Simulation summary

Q: What does MACE-MPA-0 (machine-learned potential) give for Ag2B2SeTe3 in #5 (remark: without LO-TO splitting)?
A: The highest Γ-point phonon frequency is 436 cm-1.

Q: What does HISS give for NbRh in #123 (+3.6% shear deformation between [100] and [001]) (remark: without LO-TO splitting)?
A: The highest Γ-point phonon frequency is 234 cm-1.

Task: estimate the rVV10 result for InSbS3 in #12 (biaxially strained by -0.5% in the (100) plane) (remark: without LO-TO splitting).
Answer: highest Γ-point phonon frequency 299 cm-1

Task: estimate the r2SCAN meta-GGA result for ZrNbGe2Sb2 in P4mm (-1% biaxial strain in the (001) plane) (remark: without LO-TO splitting).
Answer: highest Γ-point phonon frequency 244 cm-1